{"formula": "a-In-Ga-O (cation ratio In:Ga = 1:2)", "case": "Ga atom (bonded to 4 O; to 5 O without the defect; 2.49 Å from the defect) at an O vacancy holding one H (charge +1; as H on metal; the missing O was bonded to 2 In and 2 Ga; nearest metals Ga at 1.9 Å, In at 2.1 Å, In at 2.3 Å, Ga at 2.5 Å and Ga at 3.7 Å)", "xc": "r2SCAN", "remark": "not checked against measurements; a learned potential made the glass; the structure isn't a minimum in HSE06; without the cell's charged background, about 0.2 eV higher per unit of positive charge; with the core hole its sign may differ", "initial-state contribution to the Ga 1s binding energy shift from the average over Ga atoms in the defect-free film [eV]": 0.42, "defect-induced initial-state shift in the Ga 1s binding energy of the same atom [eV]": 0.24}